Computed values

Calculations on ordered GeS0.5Te0.5 in Cm, monoclinic with HSE06@PBE yield a computed widest gap near the Fermi level of 0.649 eV and a computed gap between filled and empty levels of 0.649 eV.